We ran r²SCAN on Y$_3$FeGa$_5$ (P$\bar{6}$2m) and found that its magnetic moment is 0.23 μB/atom.
When GaIn$_4$AsSb$_4$ (R3m) (uniaxial strain ε = +1% along [0001]) is calculated with r²SCAN, the volume is 33.0 Å³/atom.